PBEsol run on BaHfSe3 in Cmcm, (110)-oriented surface, 10.0 Å slab finished: VBM depth below vacuum = 5.2 eV
r2SCAN run on GdZnPO in R-3m, (11-20)-oriented surface, 3.9 Å slab finished: VBM depth below vacuum = 4.7 eV
mBEEF run on Ge5Si4C in R3m, (11-20)-oriented surface, 3.8 Å slab finished: VBM depth below vacuum = 5.0 eV
HSE06 run on K2NaCrH6 in Fm-3m, (110)-oriented surface, 11.4 Å slab finished: VBM depth below vacuum = 5.8 eV
r2SCAN run on Cs3ClBr2 in P-3m1, (10-10)-oriented surface, 13.0 Å slab finished: VBM depth below vacuum = 5.0 eV
HSE06 run on Cd5S3Te2 in Imm2, (100)-oriented surface, 6.5 Å slab finished: VBM depth below vacuum = 6.2 eV
HSE03 run on PbSnSe2 in P4/nmm, (100)-oriented surface, 8.5 Å slab finished: VBM depth below vacuum = 4.6 eV
r2SCAN+D3(BJ)+SOC run on InBiS in C2/m, sheet, 2 layers finished: VBM depth below vacuum = 4.5 eV
LDA run on vacancy-ordered double perovskite Cs2TeBr6 in Fm-3m, (111)-oriented surface, 12.6 Å slab finished: VBM depth below vacuum = 6.3 eV
HSEsol run on HfVSnS6 in Cm, sheet, 2 layers (remark: doubtful) finished: VBM depth below vacuum = 7.0 eV
HSE06 run on Sn3P4 in R-3m, (11-20)-oriented surface, 8.2 Å slab finished: VBM depth below vacuum = 4.9 eV
HSE06 run on GaAl4As5 in I-4m2, (100)-oriented surface, 6.0 Å slab finished: VBM depth below vacuum = 5.8 eV
r2SCAN run on PbSn2Te3 in Immm, (010) surface, 15.9 Å film finished: VBM depth below vacuum = 4.3 eV
LAK run on CsMgBr3 in P6_3/mmc, (10-10)-oriented surface, 6.5 Å slab finished: VBM depth below vacuum = 6.2 eV
HSE06@PBE run on Zn3S2Se in P3m1, (11-20)-oriented surface, 5.8 Å slab finished: VBM depth below vacuum = 6.7 eV
r2SCAN run on YSeO3F in P2_1/c, (001)-oriented surface, 10.6 Å slab finished: VBM depth below vacuum = 7.5 eV